First-principles data

PBE0-D3(BJ) run on gaseous [AlH2(OtBu)]2 finished: Al-H bond distance, center to ligand = 1.589 Å, Al-O bond distance, center to ligand = 1.843 Å, q(Al) of the central atom, IAO = 0.87 e, Bader charge of the central Al atom = 2.37 e, d(M···M), M = central atom = 2.803 Å
LAK with a full core hole on r²SCAN geometries run on amorphous In-Ga-Zn oxide (In:Ga:Zn = 5:1:6), O atom (of a hydroxyl; neighbours In at 2.15 Å (which has 6 O), In at 2.19 Å (6 O), In at 2.37 Å (5 O); H at 0.971 Å; 0.97 Å from the defect) at interstitial H (charge +1; as a hydroxyl; nearest metals In at 2.6 Å, In at 2.6 Å, In at 2.7 Å, In at 2.8 Å and Zn at 3.5 Å) (remark: such values missed their lab check; a learned potential made the glass; includes a lasting rearrangement of the glass) finished: E_onset(with defect) − E_onset(without defect) for the same atom's O K-edge absorption = 2.08 eV, O K-edge XAS centroid shift vs. the same atom in the defect-free structure = 1.18 eV
r²SCAN+rVV10//rev-vdW-DF2 run on SiHCl₃(a) → SiCl₃(a) + H(a) step on the C49-TiSi₂(021) slab terminated by Si (bulk cell with a < c < b) (remark: the same calculation in rev-vdW-DF2 missed its lab check) finished: forward activation barrier from the adsorbed reactant = 0.22 eV, saddle-point energy with respect to the gaseous reactant = -0.13 eV
HSE06-D3//r²SCAN+rVV10 run on O3 adsorbed on hydroxylated monoclinic HfO2(001), with 7.6 bridging OH per nm², coverage 0.95 per nm², intact (remark: not checked against measurements) finished: adsorption energy, negative when adsorption is favourable = -0.45 eV
HSE06-D3(BJ)//r²SCAN+rVV10 run on Si(100)-(2×1):H with one H per dimer atom, reaction Si-H* + Mo(PhEt)2 → Si-Mo(PhEt)(PhEt·H)* (Mo(PhEt)2 = bis(ethylbenzene)molybdenum), 1.18 nm² supercell (remark: r2SCAN+rVV10 missed its lab check on barriers; a lower path may exist; a structure isn't fully relaxed; crowded by its periodic images; the saddle may be that of another motion) finished: ETS relative to the separated reactants = 0.62 eV
rev-vdW-DF2 run on h-BN (monolayer, free-standing), defect: Si_B finished: favored charge state with the Fermi energy at the gap centre = 0.00 e
r²SCAN+rVV10 run on atomic Cl adsorbed on bare 4H-SiC(11-20), coverage of 0.93 nm⁻² (remark: this method missed its lab check) finished: adsorption energy, negative when adsorption is favourable = -3.59 eV, ΔE_ads relative to ½ Cl₂(g) = -2.28 eV
transition-state theory on r²SCAN+rVV10 run on bare Co(0001), reaction MoOF4 → MoOF3* + F*, 0.84 nm² cell, gas at 10 Pa (remark: this method missed its lab check on sticking probabilities; no saddle was found; the adsorbed molecule has a nearly broken bond) finished: log10(forward TOF / s⁻¹) at 250 °C, without the back reaction = 4.2
scalar-relativistic Hartree-Fock run on isolated neutral Cl–Se atom pair, lowest-energy state found, zero impact parameter, as a function of c.m. collision energy (remark: not checked against measurements) finished: classical turning point at 1000 eV = 0.522 Å, classical turning point at 3000 eV = 0.3465 Å
PBEsol on r²SCAN geometries run on metal-insulator-metal stack (amorphous HfO₂, Ti₃AlC(001) electrodes), mean line of the regular C atoms inside the electrode in a stack (remark: one small model of the interface) finished: standard deviation of the site-resolved initial-state C 1s XPS shifts = 0.03 eV
PBEsol on r²SCAN+rVV10 geometries run on Ruddlesden-Popper Sr₃Ti₂O₇ supercell (2 f.u.) in which Zr replaces 2 of the Ti atoms, lowest arrangement found, stress-free, space group P21/m, the ideal Ruddlesden-Popper cell's axes a ≤ b (remark: not checked against measurements; its symmetry isn't settled) finished: mean Born effective charge Z*aa of Ti = 6.44 e, avg. Ti Born effective charge (BEC, bb component) = 6.44 e, ⟨Z*cc⟩ of Ti = 5.70 e, mean Born effective charge Z*aa of O = -2.87 e, avg. O Born effective charge (BEC, bb component) = -2.87 e, ⟨Z*cc⟩ of O = -2.73 e
ωB97X-D3(BJ) run on reaction TaCl₅(g) + SiH₄(g) → Ta(SiH₃)Cl₄(g) + HCl(g) finished: bond length r(Ta–Cl) (reactant 1, reacting bond) = 2.27 Å, Ta–Cl Mayer bond order in the first reactant (reacting bond) = 1.22, Hirshfeld charge of Ta in the first reactant = 0.61 e, reacting H-Si bond distance in reactant 2 = 1.48 Å, Mayer bond index for the H-Si bond that reacts in the second reactant = 0.96